r2SCAN gives perovskite YVO3 (space group Pnma, No. 62) (bands: r2scan) a W (frontier d-orbital bandwidth) of 1.63 eV, a maximum hopping amplitude t_max of the frontier d bands of 0.194 eV and an energy spread of the frontier d-orbital levels of 0.22 eV.